DFT results

beta-Ga₂O₃ (space group C2/m, #12), complex formed by iron substituting for gallium and zinc substituting for gallium (Fe_Ga–Zn_Ga), charge +2, spin 3, on the Ga site with 4 O at a mean 1.84 Å and the Ga site with 6 O at a mean 2.00 Å, about C1 symmetry, nucleus: Zn with 4 O at 1.89 to 2.00 Å, part of the defect, 3.3 Å from the atom with the most spin
functional: r2SCAN on HSE06 geometries
remark: the ground state is unsure
⁶⁷Zn electric quadrupole coupling e²qQ/h: -20.2 MHz
spin-up minus spin-down electron count in the atom's Voronoi cell: 0.020 electrons